low-density a-InGaZnO₄ model with ρ = 5.24 g·cm⁻³, Zn atom (neighbours O at 1.94 and 2.00 Å; H at 1.55 Å; nearest metal In at 2.93 Å; 1.55 Å from the defect) at an O vacancy holding one H (charge 0; as H on metal; the missing O was bonded to 1 In, 1 Ga and 1 Zn; nearest metals Zn at 2.1 Å, Ga at 2.2 Å, In at 2.3 Å, Zn at 2.8 Å and In at 3.0 Å) / r²SCAN (remark: not checked against measurements; a learned potential made the glass; the isotropic part lacks core polarization; this form is never the stable one in HSE06) / isotropic ⁶⁷Zn hyperfine coupling: -11.3 MHz / principal ⁶⁷Zn hyperfine value (smallest in size): -7.8 MHz / principal ⁶⁷Zn hyperfine value (middle in size): -12.1 MHz / principal ⁶⁷Zn hyperfine value (largest in size): -13.9 MHz